Calculated properties

HF attack on a SiF3-Ge(SiH3)3 cluster representing SiGe with Si–Ge bond rupture in aqueous medium, 3 further explicit waters, etchant at 1 mol/L, associative path
functional: PBE0-D3(BJ)/SMD//B3LYP-D4
remark: this method missed its lab check; in ωB97M-V/SMD it lies below a neighboring minimum, so is no barrier from that side
Gibbs free energy of the first transition state (Si-F bond formation and H transfer) relative to the separated reactants at 25 °C: 29.7 kJ mol⁻¹
Gibbs free energy of TS3 (Si–O bond formation with H transfer) relative to the separated reactants at 25 °C: 57.4 kJ mol⁻¹

the aqueous cleavage of the Si-O bond of Si(OSiH3)3-OH (a cluster model of SiO2) by HO2⁻ (keeping its O-O bond), 3 further explicit waters, etchant at 1 mol/L, associative path
functional: PBE0-D3(BJ)/SMD//B3LYP-D4
remark: this method missed its lab check
ΔG_TS1 relative to the sum of the isolated reactants (Si–O bond making, T = 25 °C): 34.2 kJ mol⁻¹
relative free energy ΔG of the adduct IM1 at 25 °C (separated reactants taken as zero): 10.4 kJ mol⁻¹
Gibbs free energy change from the isolated reactants to the second transition state (hydrogen transfer) at 25 °C: 44.7 kJ mol⁻¹
Gibbs free energy change from the separated reactants to the second intermediate, an adduct, at 25 °C: 43.1 kJ mol⁻¹
G(TS3, Si-O breaking) − ΣG(isolated reactants) at 25 °C: 56.5 kJ mol⁻¹

the aqueous cleavage of the Zr-O bond of Zr(OH)3-OZr(OH)3 (a cluster model of ZrO2) by NH2OH (by its O), 3 further explicit waters, etchant at 1 mol/L, a path on which the metal first binds the new group
functional: PBE0-D3(BJ)/SMD//B3LYP-D4
remark: this method missed its lab check; in ωB97M-V/SMD it lies below a neighboring minimum, so is no barrier from that side; includes the metal's uptake of water; the metal may hold too few waters; forms with a further bridge, which can be much lower, were left out
Gibbs free energy of the first transition state (Zr-O bond formation and H transfer) relative to the separated reactants at 25 °C: -30.7 kJ mol⁻¹

wet chemical oxidation of the In-Sb bond in InSb (cluster model InCl2(H2O)-SbH2) by aqueous H2O2, 3 further explicit waters, etchant at 1 mol/L, multistep oxidation
functional: PBE0-D3(BJ)/SMD//B3LYP-D4
remark: this method missed its lab check; includes the metal's uptake of water; the metal may hold too few waters
free energy of TS1 with respect to the isolated reactants at 25 °C (In–O formation with 2 H transfers): 59.4 kJ mol⁻¹
intermediate free energy referenced to the free reactants (bond not yet broken, entering group other than water bonded to the metal, 25 °C): 31.3 kJ mol⁻¹
ΔG(isolated reactants → TS2) at 25 °C (Sb-O forms while In-Sb and O-O break in TS2): 108.0 kJ mol⁻¹

the aqueous cleavage of the Ge-Ge bond of GeH(GeH3)(OH)-GeH3 (a cluster model of germanium) by NH2O⁻, 3 further explicit waters, etchant at 1 mol/L, associative path
functional: ωB97M-V/SMD//B3LYP-D4
remark: this method missed its lab check; no saddle was found, so a constrained structure stands in for it
ΔG_TS1 relative to the sum of the isolated reactants (Ge–O bond making, T = 25 °C): 22.6 kJ mol⁻¹

aqueous wet-etch step cleaving the Ti-N bond of Ti(OH)3-NH2 with HO2⁻ as an intact O-O-bonded species, Ti(OH)3-NH2 representing the oxidised surface of Ti nitride, 3 further explicit waters, etchant at 1 mol/L, a path on which the metal first binds the new group
functional: PBE0-D3(BJ)/SMD//B3LYP-D4
remark: this method missed its lab check; includes the metal's uptake of water; the metal may hold too few waters
free energy of TS1 with respect to the isolated reactants at 25 °C (Ti–O formation with 2 H transfers): -12.9 kJ mol⁻¹
free energy of the second transition state (Ti–N bond breaking) relative to the isolated reactants at 25 °C: -33.1 kJ mol⁻¹
ΔG of the product complex vs. separated reactants (25 °C): -80.8 kJ mol⁻¹

silicon nitride wet-etch step in which aqueous HF with HCl breaks the Si-N bond of the model cluster Si(NH2)F2-N(SiH3)2, 3 further explicit waters, etchant at 1 mol/L, its parts already together, associative path
functional: LC-ωPBE-D3(BJ)/SMD//B3LYP-D4
remark: this method missed its lab check; in ωB97M-V/SMD it lies below a neighboring minimum, so is no barrier from that side
Gibbs free energy of the first transition state (Si-F bond formation and H transfer) relative to the separated reactants at 25 °C: 18.1 kJ mol⁻¹
G_rel of the 3rd TS (H transfer, T = 25 °C, zero at separated reactants): -42.0 kJ mol⁻¹

the aqueous cleavage of the Hf-O bond of Hf(OH)3-OTi(OH)3 (a cluster model of doped or mixed HfO2) by F⁻, 3 further explicit waters, etchant at 1 mol/L, a path on which the metal first binds the new group
functional: r2SCAN-D4/SMD//B3LYP-D4
remark: this method missed its lab check; includes the metal's uptake of water; the metal may hold too few waters; forms with a further bridge, which can be much lower, were left out
ΔG_TS1 relative to the sum of the isolated reactants (Hf–F bond making, T = 25 °C): -18.4 kJ mol⁻¹
intermediate free energy referenced to the free reactants (bond not yet broken, entering group other than water bonded to the metal, 25 °C): -77.1 kJ mol⁻¹
free energy of the second transition state (Hf–O bond breaking) relative to the isolated reactants at 25 °C: -19.2 kJ mol⁻¹
ΔG of the product complex vs. separated reactants (25 °C): -50.3 kJ mol⁻¹